Simulation summary

At the r2SCAN level, CaMg2AsP (space group P3m1) shows a calculated bandgap of 1.7 eV. According to HSE06, Mg2TiON2 (space group P-3m1) has a calculated bandgap of 1.8 eV. According to HSE06, NaGaSb4 (space group F222) has a calculated bandgap of 1.0 eV. According to r2SCAN+U, MgNiO₂ (space group R-3m) has a calculated bandgap of 3.9 eV. At the HSE06 level, Li₂Ta₂TeO₉ (space group R3c) shows a calculated bandgap of 4.7 eV. At the HSE06 level, Ru₂B (space group P4₂/mnm) shows a calculated bandgap of 0.0 eV. At the r2SCAN+rVV10 level, Y₄NiRh₃BiTe₃ (space group R3m) shows a calculated bandgap of 0.6 eV. According to r2SCAN, CrSi2-type tantalum digermanide has a calculated bandgap of 0.0 eV. Measurements on it find a band gap of 0 eV (C40, a metal, no gap). According to optB86b-vdW, Bi4Po2S (space group R-3m) has a calculated bandgap of 0.0 eV. At the r2SCAN level, Zn₄Be₃Si₃O₁₃ (space group P-43n) shows a calculated bandgap of 3.8 eV. According to G0W0 with spin-orbit coupling, 2H-MoSe2 (space group P63/mmc) has a calculated bandgap of 1.3 eV. As measured, it has a band gap of 1.1 eV (2H, indirect). According to PBEsol, Nb₂SnB (space group P6₃/mmc) has a calculated bandgap of 0.0 eV. At the HSE06 level, HgW6O18 (space group P6) shows a calculated bandgap of 1.1 eV. According to r2SCAN, ScZrNb₄Cu₃ (space group Fmmm) has a calculated bandgap of 0.0 eV. At the HSE06 level, Cs2K4Pd3C6 (space group C2/m) shows a calculated bandgap of 2.4 eV. At the r2SCAN+rVV10 level, K2NaTe2I (space group P63/mmc) shows a calculated bandgap of 1.2 eV.